Calculations on La4NiPt3Si4 in C2 with DFT (PBEsol) yield an E$_{form}$ of -1.05 eV atom⁻¹.
With RPA@r2SCAN, we obtain for PtNiSi$_{2}$ in #99 an E$_{form}$ of -0.40 eV atom⁻¹.